DFT results

hexagonal Al<sub>3</sub>RuZr<sub>2</sub> [P6<sub>3</sub>/mmc] by r²SCAN -> Ru quadrupolar coupling constant C<sub>Q</sub> (absolute value) 46.6 MHz, highest Ru NQR frequency 14.0 MHz, EFG V<sub>zz</sub> (Al) -1.93 ×10²¹ V/m², electric field gradient asymmetry η at the aluminum nucleus 0.16, Al quadrupolar coupling constant C<sub>Q</sub> (absolute value) 6.83 MHz, highest Al NQR frequency 2.04 MHz
tetragonal Mn<sub>3</sub>Ba<sub>2</sub>Sb<sub>2</sub>O<sub>2</sub> [I4/mmm] by r²SCAN -> Sb quadrupolar coupling constant C<sub>Q</sub> (absolute value) 27.6 MHz, highest Sb NQR frequency 8.20 MHz, EFG V<sub>zz</sub> (O) 4.80 ×10²¹ V/m², electric field gradient asymmetry η at the oxygen nucleus 0.58, O quadrupolar coupling constant C<sub>Q</sub> (absolute value) 2.97 MHz, highest O NQR frequency 0.842 MHz